Calculated properties

| Compound | Symmetry | System | Theory | Result |
|---|---|---|---|---|
| orthorhombic Cs3Pd6Se8 | Amm2 | - | r2SCAN | bulk modulus 17 GPa |
| ZrIrSb | F-43m | (110) surface | r2SCAN | surface energy 1.8 J/m2 |